Q: What does PBEsol on r2SCAN+rVV10 geometries give for an unsupported 8-cation-layer (101) slab cleaved from ferroelectric o-ZrO₂ (Pca21) (polar axis c, 1×2 cell, with 3 × (F⁻ added on the positive face and O replaced by F on the negative face) per 74 Å² cell) (remark: not checked against measurements)?
A: The vacuum level on the side the polarization points toward minus that on the opposite side is 0.12 eV.

Q: What does r2SCAN on r2SCAN+rVV10 geometries give for an unsupported 6-cation-layer (001) slab cleaved from ferroelectric o-Hf₀.₅Zr₀.₅O₂ (Pca21) (polar axis c, Hf and Zr in alternate planes, with 2 H2O taken up on each face per 26 Å² cell, faces named by its polarization as cut) (remark: not checked against measurements; the film left that phase as it relaxed, and what it became depends on the search; sensitive to the arrangement of H)?
A: The vacuum level on the side the polarization points toward minus that on the opposite side is -0.44 eV.